RPBE run on ScSbSeTe2, 2D sheet (remark: doubtful) finished: ionization potential = 5.66 eV
DFT (PBEsol) run on Sn5S9Se, 2D sheet, both in-plane lattice constants changed by +2% (remark: doubtful) finished: ionization potential = 6.54 eV
DFT (PBE) run on ZnCl2, 2D sheet, both in-plane lattice constants changed by +2% finished: ionization potential = 7.97 eV
hybrid DFT (HSE06) run on HfTiS2Se2, 2D sheet finished: ionization potential = 6.04 eV
PBE+U run on MoS3, sheet finished: ionization potential = 6.12 eV
DFT (PBEsol) run on InGaS2, 2D sheet, both in-plane lattice constants changed by -0.5% (remark: doubtful) finished: ionization potential = 6.59 eV
DFT (PBE) run on WMoTe4, 2D sheet, uniaxially strained in-plane by +1.5%, normal to a shortest lattice vector finished: ionization potential = 4.79 eV
hybrid DFT (HSE06) run on Cu2WS4, sheet, +1% biaxial strain in its plane finished: ionization potential = 6.44 eV
DFT (r2SCAN) run on BiSbTe3, 2D sheet finished: ionization potential = 5.39 eV
HSE03 run on BiSbSe3, 2D sheet (remark: doubtful) finished: ionization potential = 5.88 eV
HSE03 run on WS2, 2D sheet finished: ionization potential = 5.97 eV
DFT (PBE) run on SnBiInTe4, 2D sheet, both in-plane lattice constants changed by -0.75% (remark: doubtful) finished: ionization potential = 4.78 eV